DFT results

At the r2SCAN meta-GGA level, the (11-24) surface of TmScIn [P6_3/mmc] shows an E_surf of 1.20 J/m².
At the r2SCAN meta-GGA level, the (0001) surface of AuSb [P6_3/mmc] shows an E_surf of 0.35 J/m².
According to r2SCAN meta-GGA, the (110) surface of ordered In0.5Al0.5N [Pna2_1] has an E_surf of 1.89 J/m².
According to r2SCAN meta-GGA, the (10-11) surface of Nb2PdAl3 [P63/mmc] has an E_surf of 2.33 J/m².
According to r2SCAN meta-GGA, the (302) surface of Zn2GeSiN4 [P2_1] (remark: may be polar) has an E_surf of 2.13 J/m².
At the r2SCAN meta-GGA level, the (10-14) surface of La2Pt3Ge [R-3m] shows an E_surf of 1.02 J/m².
According to r2SCAN meta-GGA, the (10-13) surface of YAu2Zn3 [P6/mmm] (remark: perhaps lowered by a distortion) has an E_surf of 1.33 J/m².
According to r2SCAN meta-GGA, the (001) surface of MnV2TeO7 [P-1] has an E_surf of 0.29 J/m².
At the r²SCAN+rVV10 level, the (301) surface of Al2TeSe2 [I4_1md] (remark: may be polar) shows an E_surf of 0.72 J/m².
According to r2SCAN meta-GGA, the (130) surface of RbAuS3 [C2/c] has an E_surf of 0.16 J/m².
At the r2SCAN meta-GGA level, the (0001) surface of LaMg4Cu [P-62m] shows an E_surf of 0.93 J/m².
According to r²SCAN+rVV10, the (310) surface of ThSiO4 [I41/amd] has an E_surf of 1.31 J/m².